| formula | symmetry | case | method | remark | result |
|---|---|---|---|---|---|
| ordered Mg0.5Zn0.5O | P3m1 | yttrium substituting for magnesium, -1.5% (0001) epitaxial strain, dopant fraction 1/9 | SevenNet-l3i5 (machine-learned potential) | - | substitution energy E_sub -0.3 eV |
| BiSbScFeO6 | R3 | - | SCAN | doubtful | CBM effective mass 3.33 m₀ |
| ordered Ta0.25Nb0.75C | P-6m2 | hafnium substituting for niobium (site 2 of 2), 1/12 substitution | PBEsol | doubtful | substitution energy E_sub -0.5 eV |
| ScGe2SbTe5 | P3m1 | - | r²SCAN+rVV10 | - | calculated largest energy gap near the Fermi level 0.369 eV; calculated energy of the lowest unoccupied state relative to the highest occupied state 0.369 eV |
| ordered W0.5Mo0.5Si2 | P21/m | neutral missing tungsten atom, 24-atom simulation cell | rSCAN | - | density of states within about 0.4 eV of the Fermi energy 0.090 states/eV per atom |
| W2CoNi(110) | Pmmm | 6.4 Å thick film | AM05 | - | density of states within about 0.2 eV of the Fermi energy 1.102 states/eV per atom |
| RhCo(11-20) | R-3m | 6.5 Å thick film | PBEsol | - | magnetic moment per atom 1.2 μ_B/atom |
| ZrS | P4/nmm | (001) surface, 21.4 Å film | PBE | - | density of states within about 0.2 eV of the Fermi energy 0.568 states/eV per atom |
| α-SnO | P4/nmm | neutral missing oxygen atom, (001)-oriented, in-plane biaxial strain of -0.75%, supercell size 32 atoms | vdW-DF | - | density of states within about 0.4 eV of the Fermi energy 0.049 states/eV per atom |
| PdPtTe2(11-20) | R3m | 4.0 Å thick film | LDA | doubtful: it includes the strain energy of another functional's geometry | surface energy 0.9 J/m² |
| AgAuS | Cmcm | (100) surface, 8.9 Å film | WC | - | VBM depth below vacuum 5.4 eV |
| TaWSSe3 | P3m1 | - | optB88-vdW | doubtful | density of states within about 0.4 eV of the Fermi energy 0.391 states/eV per atom |
| Cd2Zn2SnGeO8 | Pmm2 | - | PW91 | doubtful | hole effective mass (harmonic mean over directions) 2.699 m₀ |
| In3AlGa2Se6 | - | sheet | PBE+rVV10L | - | CBM effective mass 0.18 m₀ |
| Au3Ag3Sn2 | Amm2 | nickel substituting for gold (site 2 of 2), 1/12 substitution | r2SCAN | doubtful: it includes the strain energy of another functional's geometry | substitution energy E_sub 0.4 eV |
| HfSSe | P3m1 | freestanding sheet, number of layers: 1 | PET-OMat-S+D3(BJ) (machine-learned potential) | - | cleavage energy 0.4 J/m² |